Formula & Symmetry & System & Functional & Remark & Result \\
\hline
CrSnSeO₄ & P1 & - & r²SCAN+U+rVV10 & the magnetic order is undecided & magnetization M 0.3 Bohr magnetons per atom \\
Sn12Ge5 & Fd-3m & - & r2SCAN & - & enthalpy of formation 0.1 eV per atom \\
Cs₂Mg₃H₈ & C2/m & - & r2SCAN & - & elastic shear modulus 12 GPa; Young modulus 31 GPa \\
NaCrN₂ & I4̄2d & no spin & r2SCAN & - & enthalpy of formation -0.5 eV per atom \\
InGaSe₃ & P6₁ & - & r²SCAN+rVV10 & - & average volume per atom 27 Å³/atom \\
ZrTiAs₂ & P6₃mc & - & r2SCAN & - & average volume per atom 19 Å³/atom \\
Hf₃Ni₈Zn₅ & Pm3̄m & (210) surface plane, no spin & PBEsol & - & surface formation energy 2.1 J m-2 \\
Ag2InSbO6 & Pnnn & - & r²SCAN+rVV10 & - & ρ 7.57 g/cm^3; energy relative to the most stable decomposition products 34 meV per atom; E_coh 4.00 eV per atom \\
Zn₂InN & P1 & - & r2SCAN & - & enthalpy of formation 0.0 eV per atom \\
ScCuSi & P-62m & (20-21) surface & r2SCAN & - & work function φ 4.0 eV \\
S (elemental sulfur) & R3̄ & (43̄1̄1) surface plane & r²SCAN+D4 & - & surface formation energy 0.2 J m-2 \\
Y4RuTe & Pnma & - & r2SCAN & - & ρ 6.05 g/cm^3; energy relative to the most stable decomposition products 16 meV per atom; E_coh 4.88 eV per atom; DOS at EF 0.68 per eV per atom \\
Ca₄Y₂Mn₃Al₉ & C2/m & - & r2SCAN & - & average volume per atom 21 Å³/atom \\
GeMoSe5 & P21 & - & r²SCAN+rVV10 & - & ρ 5.13 g/cm^3; energy relative to the most stable decomposition products 46 meV per atom; E_coh 3.77 eV per atom \\
PdPt₉ & P6̄m2 & - & r2SCAN & - & average volume per atom 15 Å³/atom \\
MgZrSe₃ & R3̄ & - & r²SCAN+rVV10 & - & average volume per atom 24 Å³/atom \\